Simulation summary

WTiC2 (space group R-3m) | DFT (LDA) | theoretical band gap 0.00 eV
In4Ga2PAs5 (space group C2, No. 5), ε_biax = +1.5% in the (001) plane, all other strains zero | DFT-PBEsol | mean distance to the nearest neighbour 2.547 Å | shortest distance from As to its first shell of neighbours 2.509 Å | longest distance from As to its first shell of neighbours 2.648 Å
CdScInO4 (space group R3m, No. 160), under uniaxial strain of +1.5% in the [0001] direction | DFT-r2SCAN | hole mass (harmonic mean over directions) 2.247 m_e
ordered Al0.625In0.125Ga0.25Sb0.25As0.75 (space group Pm, No. 6), under uniaxial strain of +1% in the [010] direction | MACE-MPA-0 (machine-learned potential) | energy relative to the unstrained cell 0.585 meV/atom | uniaxial stress, positive in tension 0.728 GPa
ordered W0.5Mo0.5O3 (space group P4mm, No. 99), -0.8% equibiaxial strain in (001) | DFT-PBEsol | lattice constant a 5.262 Å | lattice constant c 3.995 Å | density 5.642 g/cm³ | mean distance to the nearest neighbour 1.809 Å | longest distance from Mo to its first shell of neighbours 1.880 Å | strain normal to the (001) plane 0.799 %
GdYP2 (space group R-3m, No. 166) | PET-OMat-S (machine-learned potential) | formation energy -1.64 eV/atom
Ba2CuSe3 (space group P-6, No. 174) | PBE+D3 | theoretical band gap 0.00 eV
CoCu3 (space group I4/mmm, No. 139) | PET-OMat-S (machine-learned potential) | volume 11.6 Å³/atom
Fe2Co5 (space group I4/mmm, No. 139) | DFT (LDA) (remark: doubtful) | formation energy 0.02 eV/atom
LiAgCl2 (space group R-3m, No. 166) | DFT-PBE | electron effective mass 0.39 m_e
gamma''-Ni3Nb (space group I4/mmm) | DFT-PBE | formation energy -0.31 eV/atom [experiment: Ni3Nb (δ): formation enthalpy -130 kJ/mol]
ZnInAlO4 (space group Imma, No. 74) | DFT-PBEsol | electron effective mass 0.25 m_e
SnGe2SiO8 (space group P-1), +1% biaxial strain in the (001) plane | DFT-PBEsol | lattice constant a 4.519 Å | lattice constant b 5.355 Å | lattice constant c 5.286 Å | density 5.944 g/cm³ | mean distance to the nearest neighbour 1.852 Å | shortest distance from O to its first shell of neighbours 1.794 Å
Ba3Ti2SnO9 (space group Cmmm, No. 65), under uniaxial strain of -2.4% in the [100] direction | DFT-PBE (remark: doubtful) | hole mass (harmonic mean over directions) 1.198 m_e
Cu3CSe (space group Pmmm, No. 47) | PBE+D3(BJ) | theoretical band gap 0.00 eV
Zr4CdGeC2 (space group P-6m2, No. 187) | PET-MAD-S 1.6 (machine-learned potential) | shear modulus (Hill average) 60.44 GPa | Young's modulus (Hill average) 154.9 GPa | elastic constant C11 230.1 GPa | elastic constant C12 59.77 GPa | elastic constant C13 66.28 GPa | elastic constant C33 217.0 GPa
Ga4Se3S (space group P3m1), -1% uniaxial strain along [1-100] | PET-OMat-S+D3(BJ) (machine-learned potential) | energy relative to the unstrained cell 0.654 meV/atom | uniaxial stress, positive in tension -0.923 GPa
ordered Cd0.125Zn0.875S0.75Te0.25 (space group P3m1, No. 156), +1.5% equibiaxial strain in (11-20) | DFT-PBEsol | energy relative to the unstrained cell 3.255 meV/atom | mean in-plane stress, positive in tension 1.665 GPa
BiSbO4 (space group Cmmm, No. 65), -1.6% equibiaxial strain in (001) | DFT-PBEsol | electron effective mass 0.38 m_e
ordered HgS0.5Se0.5 (space group P3m1, No. 156), +2.4% equibiaxial strain in (0001) | MACE-MPA-0 (machine-learned potential) | volume 29.9 Å³/atom
HfTiO4 (space group I-4m2) | DFT-PBE | volume 12.9 Å³/atom
ordered CoGe0.5Si0.5 (space group P2_1, No. 4), under uniaxial strain of -1% in the [001] direction | DFT-PBE | lattice constant a 6.414 Å | lattice constant b 4.544 Å | lattice constant c 6.369 Å | density 7.823 g/cm³ | mean distance to the nearest neighbour 2.332 Å | shortest distance from Co to its first shell of neighbours 2.286 Å
CoAl3Cu2 (space group P4mm, No. 99), 1.5 GPa | DFT-PBE | lattice constant a 2.760 Å | lattice constant c 10.55 Å | density 5.517 g/cm³ | mean distance to the nearest neighbour 2.530 Å
HfTaS2Te2, nanosheet, biaxial in-plane strain ε = -0.5% | r2SCAN+rVV10 | density of states within about 0.2 eV of the Fermi level 0.463 states/eV per atom | energy relative to the unstrained cell 0.656 meV/atom | mean in-plane stress, positive in tension -0.420 N/m